Computed values

We ran GGA-PBEsol on SrBiFeNbO6 in R3 and found that its magnetic moment per atom is 0.40 μB/atom.